compound & space group & system & method & formation energy [eV] \\
\hline
Ti$_4$N$_3$ & I4/mmm & neutral N monovacancy (site 1 of 2), Ti-rich environment, 35 atoms per supercell & PET-OMat-S (machine-learned potential) & 0.0 \\